- In2SSe3Zn2 (space group #123): LDA volume 20.2 Å³/atom
- As3Ga4InSb2(010) (space group #8), thickness t = 8.4 Å: LDA electron affinity 4.05 eV